DFT results

Q: What does HSE06 hybrid DFT give for a Si vacancy close to the SiO<sub>2</sub>/strained Si<sub>0.75</sub>Ge<sub>0.25</sub>(001) interface (in-plane lattice constant of Si) (z = 0.6 Å into Si<sub>0.75</sub>Ge<sub>0.25</sub>, with z = 0 at interface 2, site surrounded by 2 O and 2 Si nearest neighbours) (remark: one site in one model; one charge is only metastable; includes a wider rearrangement of the stack; not converged with the cell's size; this method missed its lab check)?
A: The defect transition level above the valence band of Si<sub>0.75</sub>Ge<sub>0.25</sub> for charge +1 → 0, without lattice relaxation after the transition is 0.24 eV, the reorganization energy in the final charge state, q = +1 → 0 is 0.30 eV and the ΔQ (+1/0) is 2.6 amu^½ Å.

Q: What does HSE06 hybrid DFT give for a Si vacancy near the interface of pseudomorphic Si0.75Ge0.25 on Si(001) (4.8 Å into the Si0.75Ge0.25 from interface 1, at a site bonded to 4 Si) (remark: one site in one model; one charge is only metastable; the defect moves or rebonds away from this site; includes a wider rearrangement of the stack; this method missed its lab check; includes rebonding)?
A: The defect transition level above the valence band of Si<sub>0.75</sub>Ge<sub>0.25</sub> for charge +1 → 0, without lattice relaxation after the transition is 0.07 eV and the ΔQ (+1/0) is 27.2 amu^½ Å.

Task: estimate the HSE06 hybrid DFT result for a Si dangling bond (backed by one Ge, one O and one Si) near the interface of HfO<sub>2</sub>/SiO<sub>2</sub> on Si<sub>0.75</sub>Ge<sub>0.25</sub>(001) strained to Si (0.6 Å deep in Si<sub>0.75</sub>Ge<sub>0.25</sub>, from interface 1 at its top (001) face bordering SiO<sub>2</sub>) (remark: one site in one model; one charge is only metastable; this method failed its lab check on Si and SiC).
Answer: defect transition level above the valence band of Si<sub>0.75</sub>Ge<sub>0.25</sub> for charge -1 → 0, without lattice relaxation after the transition 0.66 eV, reorganization energy in the final charge state, q = -1 → 0 0.47 eV and ΔQ (0/-1) 2.8 amu^½ Å